Computed values

NiAl5 (I4/mcm, tetragonal), neutral vacancy on the Ni sublattice (V_Ni), 48 atoms per supercell | vdW-DF-cx | N(E) within ~0.4 eV of E_F: 0.311 states/eV per atom
ordered W0.5Mo0.5Te2 (Cmm2, orthorhombic), 2D sheet, 3-layer | HSE06 | theoretical lowest direct bandgap: 1.453 eV | hole eff. mass (directional harmonic avg.): 0.466 m₀